compound; symmetry; system; theory; remark; result
AuAlS₂; Ibam; -; revTPSS; doubtful: it includes the strain energy of another functional's geometry; formation energy -0.6 eV/atom
Ca₂TaIr₄Ga₃; C222; Hg substitutional on Ga (4-fold site), 1 in 9; vdW-DF2; -; density of states within about 0.4 eV of the Fermi level 0.554 states/eV per atom